1. MoP (P63/mmc), +1.5% uniaxial strain along [1-100]: DFT (PBEsol) unit-cell edge length a 3.237 Å, c-axis lattice parameter 12.69 Å, ρ 7.391 g/cm³, avg. NN distance rNN 2.438 Å, minimum first-shell distance around P 2.434 Å, maximum distance from P to its first-shell neighbors 2.457 Å; vs experimental value: unstrained MoP (hexagonal, P-6m2): density = 7.34 g/cm³ (298 K)
2. face-centered cubic Pt, -1.2% (111) biaxial strain: BLYP total density of states (TDOS) at EF 2.201 states/eV per atom, avg. Fermi velocity vF 3.653 10⁵ m/s, total energy per atom referenced to zero strain 2.344 meV atom⁻¹, average in-plane stress (σxx + σyy)/2 (tensile > 0) -2.574 GPa
3. TiGe₂O₆ (C2, monoclinic): optB88-vdW (remark: doubtful) hole effective mass mh* harmonically averaged over directions 3.972 m₀
4. cubic SrZrO₃: GW (G0W0 from PBE) computed bandgap 5.00 eV